DFT results

alpha-As2Te3 (C2/m), Gd on As's site, on the 4i site with 3 Te neighbours at a mean 2.67 Å; r2SCAN+rVV10; distance from the Gd atom to its nearest neighbour, Te (charge 0) 3.05 Å; displacement of the Gd atom from the lattice site (charge 0) 0.87 Å